First-principles data

| formula | space group | system | theory | remark | result |
|---|---|---|---|---|---|
| tetragonal rutile tin dioxide | - | interstitial phosphorus (P_i), using elemental reference phases for the atomic chemical potentials | r2SCAN with HSE06 band edges | a lower state may be missing; an unsure finite-size correction; not checked against measurements | formation energy ΔEf with the Fermi level at the center of the bandgap -2.23 eV; thermodynamically stable charge state at EF = E_VBM + Eg/2 5 e |
| monoclinic GaAl7N8 | Cm | hafnium at the aluminum position (Hf_Al), ordered alloy, 4b site with 4 N nearest neighbors at an average distance of 1.89 Å, chemical potentials set to those of the pure elements | r2SCAN with HSE06 band edges | not checked against measurements | formation energy ΔEf with the Fermi level at the center of the bandgap 0.46 eV; thermodynamically stable charge state at EF = E_VBM + Eg/2 1 e |
| h-boron nitride | - | vanadium at the boron position, using elemental reference phases for the atomic chemical potentials | HSE06 | a hybrid suits this metal reservoir poorly; not checked against measurements | formation energy ΔEf with the Fermi level at the center of the bandgap 3.46 eV; thermodynamically stable charge state at EF = E_VBM + Eg/2 0.00 e; E_f(q = +2, EF = E_VBM) 1.21 eV; E_f(q = +1, EF = E_VBM) 1.44 eV; E_f(q = 0, EF = E_VBM) 3.46 eV; E_f(q = -1, EF = E_VBM) 8.05 eV |
| bixbyite indium oxide | Ia-3 | interstitial zinc (Zn_i), using elemental reference phases for the atomic chemical potentials | rev-vdW-DF2 with HSE06 band edges | a lower state may be missing; not checked against measurements | formation energy ΔEf with the Fermi level at the center of the bandgap -0.61 eV; thermodynamically stable charge state at EF = E_VBM + Eg/2 2 e |
| Dy2O3 | Ia-3 | Si on Dy's site, on the 24d site with 6 O neighbours at a mean 2.28 Å, with the pure elements as reservoirs | rev-vdW-DF2 with HSE06 band edges | the guest's 4f shell is frozen; not checked against measurements | formation energy ΔEf with the Fermi level at the center of the bandgap 2.94 eV; thermodynamically stable charge state at EF = E_VBM + Eg/2 1 e |
| cubic gallium antimonide | - | germanium at the antimony position (Ge_Sb), using elemental reference phases for the atomic chemical potentials | HSE06 | an unsure finite-size correction; not checked against measurements | formation energy ΔEf with the Fermi level at the center of the bandgap 0.35 eV; thermodynamically stable charge state at EF = E_VBM + Eg/2 -1 e; E_f(q = -1, EF = E_VBM) 0.79 eV |
| orthorhombic HZO | Cmmm | boron at the zirconium position (B_Zr), using elemental reference phases for the atomic chemical potentials | r2SCAN with HSE06 band edges | not checked against measurements | formation energy ΔEf with the Fermi level at the center of the bandgap 5.99 eV; thermodynamically stable charge state at EF = E_VBM + Eg/2 -1 e |
| tetragonal zirconia | - | niobium at the zirconium position (Nb_Zr), using elemental reference phases for the atomic chemical potentials | rev-vdW-DF2 with HSE06 band edges | not checked against measurements | formation energy ΔEf with the Fermi level at the center of the bandgap 1.98 eV; thermodynamically stable charge state at EF = E_VBM + Eg/2 1 e |
| 3C-silicon carbide | F-43m | beryllium at the carbon position (Be_C), using elemental reference phases for the atomic chemical potentials | rev-vdW-DF2 with HSE06 band edges | not checked against measurements | formation energy ΔEf with the Fermi level at the center of the bandgap 5.29 eV; thermodynamically stable charge state at EF = E_VBM + Eg/2 2 e |
| rhombohedral PZT 50/50 | R3m | interstitial nitrogen (N_i), using elemental reference phases for the atomic chemical potentials | HSE06 | a lower state may be missing; not checked against measurements | formation energy ΔEf with the Fermi level at the center of the bandgap 3.70 eV; thermodynamically stable charge state at EF = E_VBM + Eg/2 -1 e; E_f(q = +3, EF = E_VBM) -0.81 eV; E_f(q = 0, EF = E_VBM) 3.93 eV; E_f(q = -1, EF = E_VBM) 5.67 eV |
| Si2ON2 | Cmc21 | B on O's site, with the pure elements as reservoirs | r2SCAN with HSE06 band edges | not checked against measurements | formation energy ΔEf with the Fermi level at the center of the bandgap 8.89 eV; thermodynamically stable charge state at EF = E_VBM + Eg/2 0.00 e |
| zinc-blende CdS | F-43m | Sb on Cd's site, with the pure elements as reservoirs | rev-vdW-DF2 with HSE06 band edges | not checked against measurements | formation energy ΔEf with the Fermi level at the center of the bandgap 1.44 eV; thermodynamically stable charge state at EF = E_VBM + Eg/2 1 e |
| zinc-blende GeSi | - | lead at the germanium position (Pb_Ge), using elemental reference phases for the atomic chemical potentials | r2SCAN with HSE06 band edges | not checked against measurements | formation energy ΔEf with the Fermi level at the center of the bandgap 1.28 eV; thermodynamically stable charge state at EF = E_VBM + Eg/2 0.00 e |
| rhombohedral bismuth telluride | R-3m | interstitial aluminum (Al_i), using elemental reference phases for the atomic chemical potentials | r2SCAN+rVV10 with HSE06 band edges | a lower state may be missing; not checked against measurements | formation energy ΔEf with the Fermi level at the center of the bandgap -0.02 eV; thermodynamically stable charge state at EF = E_VBM + Eg/2 3 e |
| cubic gallium arsenide | - | cadmium at the gallium position (Cd_Ga), using elemental reference phases for the atomic chemical potentials | HSE06 | not checked against measurements | formation energy ΔEf with the Fermi level at the center of the bandgap 1.02 eV; thermodynamically stable charge state at EF = E_VBM + Eg/2 -1 e; E_f(q = 0, EF = E_VBM) 1.48 eV; E_f(q = -1, EF = E_VBM) 1.70 eV |
| hexagonal molybdenum ditelluride | - | silicon at the tellurium position (Si_Te), using elemental reference phases for the atomic chemical potentials | r2SCAN+rVV10 with HSE06 band edges | not checked against measurements | formation energy ΔEf with the Fermi level at the center of the bandgap 1.64 eV; thermodynamically stable charge state at EF = E_VBM + Eg/2 0.00 e |